First-principles data

We ran HSE06 on r2SCAN+rVV10 geometries on a freestanding (010)-oriented monoclinic Hf₀.₅Zr₀.₅O₂ (P21/c) thin film with a thickness of 6 cation layers (alternating Hf and Zr planes, bare surfaces) (remark: not checked against measurements) and found that its surface energy (mean of both faces) is 1.35 J/m², its energy relative to the bulk monoclinic (P21/c) phase is 374.4 meV per cation and its magnitude of the difference between its faces' vacuum levels is 0.02 eV. When a free-standing (100) film of 8 cation layers cut from tetragonal (P42/nmc) HfO2 (indexed on a 3.6 × 3.6 × 5.2 Å cell, with 2 × (O replaced by 2 F) on each face per 37 Å² cell) is calculated with LDA on r2SCAN+rVV10 geometries (remark: not checked against measurements; it may have no barrier to the lower form; only metastable), the surface energy (mean of both faces, relative to the crystal and free HF and H2O at 0 K) is -0.34 J/m², the energy relative to the bulk monoclinic (P21/c) phase and free HF and H2O at 0 K is 15.5 meV per cation and the magnitude of the difference between its faces' vacuum levels is 0.00 eV. We ran optB88-vdW//rev-vdW-DF2 on the (102) facet of tetragonal MoSi₂ (moly disilicide) [I4/mmm, no. 139] (outer planes as cut: Si/Si/Mo/Si at depths of 0.0/0.4/0.8/1.2 Å, axes: 3.2 × 3.2 × 7.9 Å) (remark: not checked against measurements) and found that its surface energy (at mid-range chemical potentials) is 2.47 J/m². When a freestanding (1̄11)-oriented monoclinic ZrO₂ (P21/c) thin film with a thickness of 5 cation layers (1 NH₃ adsorbed on each surface per 44 Å² cell) is calculated with r2SCAN+rVV10 (remark: not checked against measurements), the surface energy (mean of both faces, relative to the crystal and free NH3 at 0 K) is 0.90 J/m², the energy relative to the bulk monoclinic (P21/c) phase and free NH3 at 0 K is 249.8 meV per cation and the energy change from the bare film (per NH3 taken up, negative if favorable) is -1.277 eV. We ran HSE06 on r2SCAN+rVV10 geometries on a free-standing (110) film of 6 cation layers cut from anatase (I41/amd) TiO2 (bare) (remark: not checked against measurements) and found that its surface energy (mean of both faces) is 1.17 J/m² and its magnitude of the difference between its faces' vacuum levels is 0.00 eV. We ran one-shot HSE06 on r2SCAN+rVV10 orbitals and geometries on a free-standing (11-20) film of 10 cation layers cut from wurtzite (P63mc) AlN (with 3 H2O taken up on each face per 27 Å² cell) (remark: the same calculation in r2SCAN+rVV10 missed its lab check) and found that its surface energy (mean of both faces, relative to the crystal and free H2O at 0 K) is -2.12 J/m² and its energy change from the bare film (per H2O taken up, negative if favorable) is -2.538 eV. When a free-standing α-Al₂O₃(0001) slab (corundum, R3̄c) with 8 cation layers (Miller indices referred to a 4.8 × 4.8 × 13.0 Å cell, 2 HF adsorbed per 20 Å² surface cell on each side) is calculated with PBEsol on r2SCAN+rVV10 geometries (remark: not checked against measurements), the surface energy (mean of both faces, relative to the crystal and free HF at 0 K) is -0.74 J/m², the energy relative to the bulk α (corundum, R-3c) phase and free HF at 0 K is -112.7 meV per cation and the energy change from the bare film (per HF taken up, negative if favorable) is -1.580 eV. We ran one-shot HSE06 on r2SCAN+rVV10 orbitals and geometries on a free-standing (100) film of 6 cation layers cut from body-centred tetragonal (P42/mnm) GaN (2×1 slab supercell, top and bottom each binding 2 HF per 35 Å² cell, (hkl) in the 5.5 × 5.5 × 3.2 Å setting) (remark: not checked against measurements) and found that its surface energy (mean of both faces, relative to the crystal and free HF at 0 K) is -0.70 J/m², its energy relative to the bulk wurtzite (P63mc) phase and free HF at 0 K is -22.4 meV per cation, its energy of the crystal that it was cut from relative to the bulk wurtzite (P63mc) phase is 104.0 meV per cation and its energy change from the bare film (per HF taken up, negative if favorable) is -2.066 eV. When the (110) facet of tetragonal WSi₂ (tungsten silicide) [I4/mmm, no. 139] (axes: 3.2 × 3.2 × 7.9 Å) is calculated with rev-vdW-DF2 (remark: not checked against measurements), the surface energy is 2.53 J/m². When an unsupported orthorhombic SnO₂(100) film (α-PbO₂ type, Pbcn, 8 cation layers) (clean slab, indexed to a 4.7 × 5.7 × 5.2 Å bulk cell) is calculated with r2SCAN on r2SCAN+rVV10 geometries (remark: not checked against measurements), the surface energy (mean of both faces) is 1.92 J/m², the energy relative to the bulk rutile (P42/mnm) phase is 499.2 meV per cation, the energy of the crystal that it was cut from relative to the bulk rutile (P42/mnm) phase is 50.4 meV per cation and the magnitude of the difference between its faces' vacuum levels is 0.00 eV.